Ge3 La2 Pt2 Si1 (space group Amm2), -1.5% uniaxial strain parallel to [001] by PBEsol (remark: doubtful) → elastic strain energy 1.712 meV atom⁻¹
hafnium zirconium selenide HfZr3Se12 (space group Cm), +3% strain along the [010] axis, no transverse cell relaxation by SevenNet-0+D3(BJ) (machine-learned potential) → elastic strain energy 5.345 meV atom⁻¹, uniaxial stress σ (positive in tension) 2.450 GPa
Au2 Cd1 Ge1 S4 (space group Pmn2_1), (100)-plane biaxial strain: +1.6%, cell clamped out of plane by PET-OMat-S (machine-learned potential) → elastic strain energy 0.949 meV atom⁻¹, average of the two in-plane principal stresses (tension taken as positive) 0.376 GPa
CaLa2Ni4Ga2 (space group C2/m), +0.75% shear strain between [001] and [010] by MACE-MPA-0 (machine-learned potential) → elastic strain energy 0.083 meV atom⁻¹, τ 0.185 GPa
Ir3Fe3Cu2 (space group Cmmm), -3.6% biaxial strain in the (001) plane, other dimensions held by PET-OMat-S (machine-learned potential) → elastic strain energy 37.91 meV atom⁻¹, average of the two in-plane principal stresses (tension taken as positive) -10.71 GPa
SnS2 (space group R-3m), +2.4% uniaxial strain along [1-100], other dimensions held by LDA → elastic strain energy 5.008 meV atom⁻¹, uniaxial stress σ (positive in tension) 2.911 GPa
MgTi2O4 (space group Fd-3m), -1.2% biaxial strain in the (111) plane by PET-OMat-S (machine-learned potential) → elastic strain energy 2.307 meV atom⁻¹, average of the two in-plane principal stresses (tension taken as positive) -2.861 GPa
TiMoRu2 (space group P4/mmm), -1.6% biaxial strain in the (100) plane by PET-MAD-S 1.6 (machine-learned potential) → elastic strain energy 7.935 meV atom⁻¹, average of the two in-plane principal stresses (tension taken as positive) -5.418 GPa
C1 Si7 (space group Pm), ε_biax = +3% in the (100) plane by Tersoff (force field) → elastic strain energy 22.88 meV atom⁻¹, average of the two in-plane principal stresses (tension taken as positive) 6.891 GPa
sodium rhodium fluoride NaRhF6 (space group R-3), ε_biax = +1% in the (0001) plane by PBEsol (remark: doubtful: the cell may not be fully relaxed) → elastic strain energy -0.225 meV atom⁻¹
Cs-Rb-Bi compound Cs3Rb3Bi2 (space group P3m1), ε_biax = -0.8% in the (0001) plane by PET-OMAD-S (machine-learned potential) → elastic strain energy 0.502 meV atom⁻¹, average of the two in-plane principal stresses (tension taken as positive) -0.193 GPa
F3 K3 O3 Te1 (space group R3), ε_biax = -3% in the (0001) plane by r²SCAN → elastic strain energy 7.295 meV atom⁻¹, average of the two in-plane principal stresses (tension taken as positive) -2.113 GPa